{"formula": "wolframite InTaO4", "sg": "P2/c", "case": "(001) surface, 5.2 Å film", "xc": "MACE-MPA-0+D3(BJ) (machine-learned potential)", "E_surf [J/m²]": 1.38}
{"formula": "cadmium tin chloride (CdSnCl₆)", "case": "isolated sheet", "xc": "HSE06", "calculated widest gap in the density of states around EF [eV]": 4.365, "calculated E_LUMO − E_HOMO [eV]": 4.365}
{"formula": "cubic aluminium antimonide(110)", "case": "d_slab = 10.9 Å", "xc": "PBEsol+D3", "valence band maximum below the vacuum level [eV]": 4.85, "observed": "ionisation energy = 5.22 eV (single crystal, (110) face, 2e+17 carriers per cm³, 300 K, p-type, photoemission threshold)"}
{"formula": "LaYO3", "sg": "P3m1", "case": "Ca substituting for Y, 25% Ca", "xc": "PBEsol", "remark": "doubtful", "net spin magnetic moment per cell [Bohr magnetons]": 0.001, "largest local spin magnetic moment μ_spin [Bohr magnetons]": 0.000}
{"formula": "ordered PtSe₁.₅Te₀.₅", "sg": "#164", "case": "neutral Vac_Se (site 2 of 3), supercell of 36 atoms", "xc": "r2SCAN+rVV10", "D(E) averaged from about 0.4 eV below to about 0.4 eV above EF [states/eV per atom]": 0.319}
{"formula": "In3Se2S", "sg": "Cm", "case": "sheet, 1 layer", "xc": "PBE+D3(BJ)", "calculated direct gap Eg,dir [eV]": 1.778}
{"formula": "lanthanum rhodium silicide (LaRhSi₃)", "sg": "#107", "case": "Pd_Rh, x_Pd = 20%", "xc": "LDA", "D(E) averaged from about 0.4 eV below to about 0.4 eV above EF [states/eV per atom]": 0.339}
{"formula": "hafnium tungsten nitride (HfWN₂)", "sg": "#187", "case": "C_N, on 1 of 18 sublattice sites", "xc": "PBE", "energy of substitution [eV]": 0.42}
{"formula": "indium molybdenum oxide (In₂MoO₆)", "sg": "#136", "case": "(001) face, d_slab = 14.4 Å", "xc": "PBE", "valence band maximum below the vacuum level [eV]": 4.67}
{"formula": "C", "sg": "R-3m", "case": "neutral C vacancy (site 1 of 2), 36-atom cell, from the pure elements", "xc": "SCC-DFTB+LJ (tight binding)", "remark": "doubtful: it includes the strain energy of another functional's geometry", "E_form [eV]": 8.15}
{"formula": "Bi₂Te₂Se", "case": "isolated sheet", "xc": "LDA", "remark": "doubtful", "electron affinity [eV]": 4.75}
{"formula": "Cr4GaAlC2", "sg": "P-6m2", "xc": "PBEsol", "a [angstrom]": 2.821, "unit-cell edge length c [angstrom]": 12.49}